Calculated properties

We ran r²SCAN on Y2ZrIn3 (P4/mmm) and found that its n(In 5p) per atom summed over filled states is 2.2 and its E_F-referenced center of mass of the occupied In 5p partial DOS is -2.36 eV. We ran r²SCAN on Pd2CuZn3 (P4/mmm) and found that its interband contribution to ε_2 at 3 eV is 7.0 and its interband contribution to ε_2 at 5 eV is 7.8.